GGA-PBEsol run on Au2SnS2Te in Cmc2_1 finished: hole mass (harmonic mean over directions) = 0.748 m_e
r2SCAN+rVV10 run on InGa2Te3 in Cm, two-dimensional crystal, 2-layer-thick film finished: hole mass (harmonic mean over directions) = 0.679 m_e
PBEsol+D3(BJ) run on HgHI in P1, two-dimensional crystal, 1 monolayer (remark: doubtful) finished: hole mass (harmonic mean over directions) = 3.328 m_e
MGGAC run on BeCN2 in I-4m2 (remark: doubtful) finished: hole mass (harmonic mean over directions) = 0.782 m_e